Task: estimate the r²SCAN result for HgCr4Se8 [F-43m].
Answer: magnetic moment per atom 0.78 μ_B/atom

Task: estimate the r²SCAN result for Y3ZnSn3 [C2/m].
Answer: magnetic moment per atom 0.07 μ_B/atom

Q: What does r²SCAN give for Y3InGe2 [No. 62]?
A: The magnetic moment per atom is 0.07 μ_B/atom.

Q: What does r²SCAN+U+rVV10 give for Na2InVCl6 [No. 1]?
A: The magnetic moment per atom is 0.20 μ_B/atom.

Task: estimate the r²SCAN result for η-carbide W3Fe3C.
Answer: magnetic moment per atom 1.09 μ_B/atom

Task: estimate the r²SCAN result for CuNiSe3 [No. 12].
Answer: magnetic moment per atom 0.00 μ_B/atom

Q: What does r²SCAN+U give for Ca2ZrWO6 [No. 14]?
A: The magnetic moment per atom is 0.00 μ_B/atom.

Q: What does r²SCAN+rVV10 give for Cs2PuS3 [No. 11]?
A: The magnetic moment per atom is 0.67 μ_B/atom.

Q: What does r²SCAN give for CePd2Ga2 [No. 129]?
A: The magnetic moment per atom is 0.00 μ_B/atom.

Task: estimate the r²SCAN+U result for NiInF6 [No. 2].
Answer: magnetic moment per atom 0.12 μ_B/atom

Q: What does r²SCAN give for Ba3HfRu2O9 [No. 194]?
A: The magnetic moment per atom is 0.00 μ_B/atom.

Q: What does r²SCAN give for Y2Co3AlGe4 [P-4m2]?
A: The magnetic moment per atom is 0.13 μ_B/atom.

Task: estimate the r²SCAN+U result for Ca2NiCoO6 [I4/m].
Answer: magnetic moment per atom 0.30 μ_B/atom

Task: estimate the r²SCAN result for K3Zn2PtO6 [No. 12].
Answer: magnetic moment per atom 0.08 μ_B/atom

Q: What does r²SCAN give for ScFe4B [No. 191]?
A: The magnetic moment per atom is 1.38 μ_B/atom.

Q: What does r²SCAN give for V6CrSi [No. 38]?
A: The magnetic moment per atom is 0.00 μ_B/atom.

Task: estimate the r²SCAN result for LaMn6Sn4Ge2 [P6/mmm].
Answer: magnetic moment per atom 1.69 μ_B/atom

Task: estimate the r²SCAN result for UMoB4 [No. 65].
Answer: magnetic moment per atom 0.00 μ_B/atom

Task: estimate the r²SCAN result for SrCrPu2N4 [No. 63].
Answer: magnetic moment per atom 1.50 μ_B/atom

Q: What does r²SCAN+U+rVV10 give for TlMnNpCl6 [P-31c]?
A: The magnetic moment per atom is 0.11 μ_B/atom.

Q: What does r²SCAN give for Nb2Fe3Ir [No. 166]?
A: The magnetic moment per atom is 0.00 μ_B/atom.

Q: What does r²SCAN+rVV10 give for Ba6P2N [P21/c]?
A: The magnetic moment per atom is 0.11 μ_B/atom.

Q: What does r²SCAN+U give for CuNiF4 [No. 7]?
A: The magnetic moment per atom is 0.00 μ_B/atom.

Q: What does r²SCAN give for VRh3Zn2 [No. 65]?
A: The magnetic moment per atom is 0.00 μ_B/atom.

Q: What does r²SCAN give for Hf2VB2 [No. 127]?
A: The magnetic moment per atom is 0.00 μ_B/atom.

Task: estimate the r²SCAN+U+rVV10 result for Cs3MoCl6 [P-31c].
Answer: magnetic moment per atom 0.30 μ_B/atom

Q: What does r²SCAN give for ScWFe [No. 74]?
A: The magnetic moment per atom is 0.00 μ_B/atom.

Q: What does r²SCAN give for Hf6Zn7 [No. 166]?
A: The magnetic moment per atom is 0.00 μ_B/atom.

Task: estimate the r²SCAN+U result for Ba2MnTeO6 [No. 225].
Answer: magnetic moment per atom 0.00 μ_B/atom

Task: estimate the r²SCAN+U+rVV10 result for CsCuPuCl6 [No. 5].
Answer: magnetic moment per atom 0.44 μ_B/atom

Q: What does r²SCAN give for Zr2TiPt [No. 123]?
A: The magnetic moment per atom is 0.00 μ_B/atom.

Task: estimate the r²SCAN+U result for MgCoSn2V3(PO4)6 [No. 1].
Answer: magnetic moment per atom 0.22 μ_B/atom